Computed values

Calculations on NiO8Sr4Ta (Cmcm) with r2SCAN+U (remark: the magnetic order is undecided) yield a largest atomic moment of 1.10 μB, a magnetisation of 0.06 T and a lead of parallel spins over the best other order of 0.0 meV per magnetic atom.
Calculations on Cr2F5K (P4/mmm) with GGA-PBE yield a largest atomic moment of 2.68 μB, a magnetisation of 0.00 T and a lead of parallel spins over the best other order of -247 meV per magnetic atom.
Calculations on HNiO2 (C2/c) with r2SCAN+U yield a largest atomic moment of 1.68 μB, a magnetisation of 0.00 T and a lead of parallel spins over the best other order of -3 meV per magnetic atom.
Calculations on CuF8Mo (I-4m2) with r2SCAN+U yield a largest atomic moment of 0.75 μB, a magnetisation of 0.00 T and a lead of parallel spins over the best other order of -8.4 meV per magnetic atom.
Calculations on Br6MoTlV (Cm) with r2SCAN+U+rVV10 yield a largest atomic moment of 2.51 μB, a magnetisation of 0.00 T and a lead of parallel spins over the best other order of -99 meV per magnetic atom.
Calculations on Fe2RbS3 (Cmcm) with r2SCAN meta-GGA yield a largest atomic moment of 3.09 μB, a magnetisation of 0.00 T and a lead of parallel spins over the best other order of -644 meV per magnetic atom.
With HSE06+D3, we obtain for CrFeN4Sc2 (C2) a largest atomic moment of 3.83 μB and a magnetisation of 0.00 T.
Calculations on EuAuGa3 (I4mm) with r2SCAN meta-GGA yield a largest atomic moment of 6.81 μB, a magnetisation of 0.00 T, a size of the spin polarisation at Fermi level of 0.0 % and a lead of parallel spins over the best other order of -13 meV per magnetic atom.